Calculated properties

According to r2SCAN+SOC, tetragonal CuGa₂Te₄ in P4̄2m has an energy of formation of -0.3 eV per atom.

At the PBEsol level, trigonal CaInVF₆ in P312 (+2% uniaxial strain along [0001]) shows a net moment of 0.2 μB per atom.

At the SevenNet-0 (machine-learned potential) level, D03 triiron silicide (-3% uniaxial strain along [111]) shows an energy relative to the unstrained cell of 9.256 meV/atom and a uniaxial stress, positive in tension of -9.472 GPa.

According to PET-OMat-S (machine-learned potential), rhombohedral BaLa₂Co in R3̄m has an elastic constant C44 of 5.51 GPa, a Poisson's ratio (Hill average) of 0.310, a longitudinal speed of sound in a polycrystal of 2.305 km/s, a transverse speed of sound in a polycrystal of 1.210 km/s and an elastic Debye temperature of 120.3 K.

According to PET-OMAD-S+D3(BJ) (machine-learned potential), ScCuP2Se6 in P-31c has an energy of formation of -0.5 eV per atom.

According to MACE-MPA-0 (machine-learned potential), orthorhombic VRhCoPd in Pmmm (remark: without LO-TO splitting) has a top optical phonon of 223 cm⁻¹.

At the HSE06 level, W3MnSe8 in R-3m shows a largest spin moment on one atom of 3.887 μB.

At the PBEsol level, tetragonal ordered KCaAs₀.₂₅P₀.₇₅ in I4mm shows a computed band gap of 1.6 eV.

According to HSE06, trigonal Al₂B₂P₃Sb in P3m1 has a computed band gap of 0.0 eV.

According to r2SCAN, CsSrCaO6Br in R3 (on the lattice of CsSrCaO6I) has a mean electron mass of 0.87 electron masses.

According to vdW-DF3-opt2, trigonal ordered Sn₁.₂₅Si₀.₇₅Pb in P3m1 has a density of states within about 0.4 eV of the Fermi level of 0.247 states/eV per atom.

At the HSE06+BSE level, Mg2GeO4 in I-42d (-1.5% biaxial strain in the (001) plane) shows a refractive index at 589 nm with excitons of 1.782. Measurements on unstrained Mg2GeO4 (spinel, Fd-3m) find a refractive index of 1.768 (at 589 nm).